Computed values

rev-vdW-DF2//r2SCAN+rVV10 predicts that the reaction Ga-O-H* + Sn(NMe2)4 → Ga-O-Sn(NMe2)3* + HNMe2 (next cycle's ligand exchange; following O-H* + GaMe3 → O-GaMe2* + CH4 and then O-GaMe2* + H2O → O-GaMe(OH)* + CH4 and then O-GaMe(OH)* + H2O → O-Ga(OH)2* + CH4; the grafted Ga is bonded to one O and one OH of the surface) on (101) face of α-cristobalite (SiO2) bearing 4.9 single silanols (≡Si–OH) per square nanometre (computational cell spanning 1.63 nm^2) (remark: r2SCAN+rVV10 missed its lab check on barriers; a barrierless path may exist; a lower path may exist; the starting surface has a lower form) has a reaction barrier with respect to the adsorbed initial state of 0.34 eV, an ETS relative to the separated reactants of -1.52 eV, a reverse barrier height measured from the adsorbed product state of 0.97 eV and an overall barrier for reaction and desorption, taken as the largest uphill energy difference from any earlier to any later state of 1.11 eV.